Within r2SCAN+rVV10, (dimethylamino)dimethyl(octyl)silane adsorbed on amorphous SiO₂ with a methylated surface, used as a model of SiOCH, having 2.8 Si-CH₃ and 1.4 OH per square nanometer (supercell area of 2.90 nm²) (remark: one patch of a glass that a learned potential made; the slab may have a lower form) is found to have a closest approach of the molecule's N to any surface H atom of 1.63 angstrom and a net Bader charge on the adsorbed molecule of 0.10 e.